Calculated properties

1. CuF₇V (space group P-1, #2): r²SCAN+U energy of formation -2.47 eV/atom